First-principles data

| Crystal | Space group | Theory | Result |
|---|---|---|---|
| SrAu2ZnGe | Imm2 | r2SCAN | unscreened plasma energy of the conduction electrons 4.95 eV; smallest principal Drude plasma energy ħω_p 4.25 eV; energy of the lowest plasmon mode 11.45 eV; percentage of solar radiation absorbed by an opaque slab 41 %; visible light transmittance of a 10 nm film 19 %; width of the hyperbolic frequency range 0.00 eV |
| Sc4Rh2Pt3 | C2/m | r2SCAN | unscreened plasma energy of the conduction electrons 3.69 eV; smallest principal Drude plasma energy ħω_p 3.48 eV; energy of the lowest plasmon mode 11.84 eV; LSPR quality factor −ε′/ε″ (λ = 633 nm) 0.02; percentage of solar radiation absorbed by an opaque slab 43 %; visible light transmittance of a 10 nm film 30 % |
| Sr2AgGa4Sn3 | P-4m2 | r2SCAN | unscreened plasma energy of the conduction electrons 4.03 eV; smallest principal Drude plasma energy ħω_p 1.31 eV; energy of the lowest plasmon mode 12.26 eV; LSPR quality factor −ε′/ε″ (λ = 633 nm) 0.18; percentage of solar radiation absorbed by an opaque slab 38 %; visible light transmittance of a 10 nm film 21 % |
| ScPtIn5 | P4/mmm | r2SCAN | unscreened plasma energy of the conduction electrons 5.34 eV; smallest principal Drude plasma energy ħω_p 3.89 eV; energy of the lowest plasmon mode 12.00 eV; LSPR quality factor −ε′/ε″ (λ = 633 nm) 0.23; percentage of solar radiation absorbed by an opaque slab 36 %; visible light transmittance of a 10 nm film 18 % |